Calculated properties

SmCo3B2 (samarium cobalt boride) in #191 by DFT (r2SCAN) => imaginary part of the interband dielectric function at 3 eV 13, imaginary part of the interband dielectric function at 5 eV 11
Tl3YBi2Te6 in C2/m by r2SCAN+rVV10 => ΔHf -0.64 eV/atom
ScZrGe (scandium zirconium germanide) in #129 by DFT (r2SCAN) => mean net atomic charge of Sc from Bader analysis 1.53 e, mean net atomic charge of Zr from Bader analysis 0.54 e, mean net atomic charge of Ge from Bader analysis -2.07 e
MnO2Se2Y2 in #12 by r2SCAN + spin-orbit coupling => magnetocrystalline anisotropy coefficient 0.25 MJ/m³, magnetocrystalline anisotropy (MCA) 0.20 meV per magnetic atom
C11H12ClN3O in #2 by r2SCAN+rVV10 => bulk modulus B 15 GPa
HKO4RaSi in #4 by DFT (r2SCAN) => mean net atomic charge of K from Bader analysis 0.85 e, mean net atomic charge of Ra from Bader analysis 1.68 e, mean net atomic charge of H from Bader analysis 0.62 e, mean net atomic charge of Si from Bader analysis 3.29 e, mean net atomic charge of O from Bader analysis -1.61 e
CaMnO6Te in #149 by hybrid DFT (HSE06) => theoretical bandgap energy 4.23 eV
SrLaAgSe3 (strontium lanthanum silver selenide) in #62 by r2SCAN+rVV10 => minimum Ag–Se interatomic distance 2.62 Å, minimum La–Se interatomic distance 2.99 Å, minimum Sr–Se interatomic distance 3.13 Å